SrScAu2 (Fm-3m) / r2SCAN / interband ε2 (0.5 eV): 22 / interband ε2 (0.75 eV): 16 / interband ε2 (1 eV): 8.9 / interband ε2 (1.25 eV): 9.0 / interband ε2 (1.5 eV): 11 / interband ε2 (2 eV): 9.8
Y6Ru5Pt (Immm) / r2SCAN / elastic constant (C44): 43.5 GPa / elastic constant (C55): 68.4 GPa / elastic constant (C66): 43.1 GPa
PdPt2Cu9 (P4/mmm) / r2SCAN / interband ε2 (3 eV): 11 / interband ε2 (5 eV): 5.0
Ni8ZnSi2 (C2/m) / r2SCAN / interband ε2 (0.5 eV): 88 / interband ε2 (0.75 eV): 53 / interband ε2 (1 eV): 38 / interband ε2 (1.25 eV): 30 / interband ε2 (1.5 eV): 24 / interband ε2 (2 eV): 16
LaIr4In (F-43m) / r2SCAN / unscreened plasma energy of free electrons: 3.30 eV / lowest plasmon: 12.97 eV / plasmonic quality −ε1/ε2 at 633 nm: 0.21 / sunlight absorbed by an opaque piece: 36 % / daylight through a 10 nm film: 14 % / mean interband ε2 from 800 to 2500 nm: 48
Sc3Ni3Si (C2/m) / r2SCAN / volume: 16.0 Å³/atom
Mn2Ir6B (Fm-3m) / r2SCAN / unscreened plasma energy of free electrons: 3.98 eV / plasmonic quality −ε1/ε2 at 633 nm: 0.13 / sunlight absorbed by an opaque piece: 34 % / daylight through a 10 nm film: 19 % / mean interband ε2 from 800 to 2500 nm: 62
La2Rh4InGe3 (P-4m2) / r2SCAN / wavelength (dip in reflectance): 490 nm / reflectance (dip in reflectance): 44 %
Cm2Sn2O7 (Fd-3m) / r2SCAN / electrons per atom (filled shells, Cm 6d): 1.1 / band centre from the valence band top (filled shells, Cm 6d): -3.43 eV / electrons per atom (filled shells, Cm 5f): 7.1 / band centre from the valence band top (filled shells, Cm 5f): -1.20 eV / electrons per atom (filled shells, Sn 5s): 0.6 / band centre from the valence band top (filled shells, Sn 5s): -6.97 eV
Sn2Se3S (Pm) / r2SCAN+rVV10 / computed least direct gap: 1.11 eV / computed band gap with spin-orbit coupling: 0.95 eV
SrAg2TiS4 (I222) / r2SCAN / shear modulus: 13.6 GPa / Young's modulus: 37.2 GPa / Poisson ratio: 0.37 / density: 4.35 g/cm³ / hydrostatic bulk modulus: 45.2 GPa / universal anisotropy index: 0.29
Na2LiNpCl8 (P2/m) / r2SCAN+rVV10 / effective density of valence states at 300 K: 3.8e+20 per cm³ / distance to the next valence band of its spin: 0.22 eV / distance to the valence top of the other spin: 0.05 eV